{"formula": "Fr2NaAsI6", "sg": "Fm-3m", "xc": "a fit to the RPA's screening (on r²SCAN's bands)", "inverse screening length [Å⁻¹]": 1.11}
{"formula": "matlockite PbClF", "xc": "a fit to the RPA's screening (on r²SCAN's bands)", "inverse screening length [Å⁻¹]": 1.29}
{"formula": "SiN", "sg": "Cmc21", "xc": "a fit to the RPA's screening (on r²SCAN's bands)", "inverse screening length [Å⁻¹]": 1.34}
{"formula": "NaTlCl3", "sg": "R3", "xc": "a fit to the RPA's screening (on r²SCAN's bands)", "inverse screening length [Å⁻¹]": 1.20}
{"formula": "ordered Rb0.5Na0.5PO3", "sg": "P1", "xc": "a fit to the RPA's screening (on r²SCAN's bands)", "inverse screening length [Å⁻¹]": 1.38}
{"formula": "BaGaSnH", "sg": "P-3m1", "xc": "a fit to the RPA's screening (on r²SCAN's bands)", "inverse screening length [Å⁻¹]": 1.16}
{"formula": "NaAgTe", "sg": "Pnma", "xc": "a fit to the RPA's screening (on r²SCAN's bands)", "inverse screening length [Å⁻¹]": 1.17}
{"formula": "InSbO3", "sg": "R3m", "xc": "a fit to the RPA's screening (on r²SCAN's bands)", "inverse screening length [Å⁻¹]": 1.33}
{"formula": "LiZnAs", "sg": "P4/nmm", "xc": "a fit to the RPA's screening (on r²SCAN's bands)", "inverse screening length [Å⁻¹]": 1.21}
{"formula": "Ba3BiN", "sg": "R3m", "xc": "a fit to the RPA's screening (on r²SCAN's bands)", "inverse screening length [Å⁻¹]": 1.16}
{"formula": "Li3BiTe3", "sg": "R3c", "xc": "a fit to the RPA's screening (on r²SCAN's bands)", "inverse screening length [Å⁻¹]": 1.10}
{"formula": "CuZnPS4", "sg": "I-4", "xc": "a fit to the RPA's screening (on r²SCAN's bands)", "inverse screening length [Å⁻¹]": 1.27}
{"formula": "SnIBr", "sg": "Imma", "xc": "a fit to the RPA's screening (on r²SCAN's bands)", "inverse screening length [Å⁻¹]": 1.07}